francium scandium oxide FrScO2 (space group P63/mmc)
functional: HSE
calculated lowest direct bandgap: 4.232 eV
mh* (harmonic average over directions): 0.817 m_e
Voigt–Reuss–Hill shear modulus: 50.21 GPa
Hill-averaged Young's modulus: 128.9 GPa
c11: 221.3 GPa
c12: 76.04 GPa

intermetallic Ba2Zn3 (space group P-3m1)
functional: GGA-PBEsol
heat of formation: -0.15 eV per atom